Simulation summary

DFT (PBEsol) predicts that monoclinic Nb3YC3 (space group Cm, No. 8) has a mass density of 7.15 g/cm³ and an electronic density of states at the Fermi level N(EF) of 0.22 per eV per atom.
r2SCAN+rVV10 gives triclinic MoSbS4 (space group P1, No. 1) a mass density of 3.98 g/cm³, an energy relative to competing phases of 50 meV/atom and a cohesive energy (E_coh) of 4.10 eV/atom.
r2SCAN meta-GGA gives TbInSiO5 (space group Imma) a mass density of 5.68 g/cm³ and an energy relative to competing phases of 148 meV/atom.
r2SCAN meta-GGA gives rhombohedral ZnSr2SeO6 (space group R-3, No. 148) a mass density of 5.95 g/cm³, an energy relative to competing phases of 48 meV/atom and a cohesive energy (E_coh) of 4.46 eV/atom.
r2SCAN+U predicts that orthorhombic CoCsO2 (space group Fdd2, No. 43) has a mass density of 5.18 g/cm³ and an energy relative to competing phases of 27 meV/atom.
r2SCAN+rVV10 gives hexagonal ferrous selenide a mass density of 6.38 g/cm³, a cohesive energy (E_coh) of 4.07 eV/atom and an electronic density of states at the Fermi level N(EF) of 0.476 per eV per atom. Experimentally, it has a density of 6.7 g/cm³ (hexagonal, 298 K). Experimentally, FeSe (P4/nmm) has a cohesive energy of 3.66 eV per atom (heats of formation).
r2SCAN+rVV10 predicts that Zn3TeSe2O4 (space group P1) has a mass density of 5.29 g/cm³, an energy relative to competing phases of 57 meV/atom and a cohesive energy (E_coh) of 3.56 eV/atom.
r2SCAN+U gives Ti2WO6 (space group Pmn21) a mass density of 6.39 g/cm³ and an energy relative to competing phases of 14 meV/atom.
r2SCAN+D4 gives Ir2Si3Te3 (space group R-3) a mass density of 8.23 g/cm³ and an energy relative to competing phases of 8 meV/atom.
r2SCAN+U+rVV10 predicts that orthorhombic TiNi2BiO6 (space group Pnma, No. 62) has a mass density of 7.01 g/cm³ and an energy relative to competing phases of 66 meV/atom.
r2SCAN meta-GGA predicts that orthorhombic CoFe4B3 (space group Cmcm, No. 63) has a mass density of 7.30 g/cm³, an energy relative to competing phases of 34 meV/atom, a cohesive energy (E_coh) of 5.47 eV/atom and an electronic density of states at the Fermi level N(EF) of 0.42 per eV per atom.
r2SCAN+rVV10 predicts that tetragonal magnesium telluride (MgTe) (space group P42/mmc, No. 131) has a mass density of 3.67 g/cm³, an energy relative to competing phases of 397 meV/atom and a cohesive energy (E_coh) of 2.79 eV/atom. In the lab, MgTe (phase not stated) shows a cohesive energy of 132 kcal/mol (four-coordinate structure). In the lab, MgTe (wurtzite, P63mc) shows a density of 3.86 g/cm³ (calculated density).
r2SCAN meta-GGA gives monoclinic Co2MnB (space group Cm, No. 8) a mass density of 7.66 g/cm³, an energy relative to competing phases of 305 meV/atom, a cohesive energy (E_coh) of 4.70 eV/atom and an electronic density of states at the Fermi level N(EF) of 0.43 per eV per atom.
r2SCAN meta-GGA gives Sc2Zr2Ta7C9 (space group R-3m) a mass density of 10.90 g/cm³, an energy relative to competing phases of 10 meV/atom, a cohesive energy (E_coh) of 8.00 eV/atom and an electronic density of states at the Fermi level N(EF) of 0.21 per eV per atom.
r2SCAN meta-GGA predicts that Cr2Ga3Si (space group C2/m) has a mass density of 6.15 g/cm³, an energy relative to competing phases of 112 meV/atom, a cohesive energy (E_coh) of 3.40 eV/atom and an electronic density of states at the Fermi level N(EF) of 0.33 per eV per atom.
r2SCAN meta-GGA predicts that V4Zn2N (space group Fd-3m) has a mass density of 6.93 g/cm³, a cohesive energy (E_coh) of 4.16 eV/atom and an electronic density of states at the Fermi level N(EF) of 0.573 per eV per atom.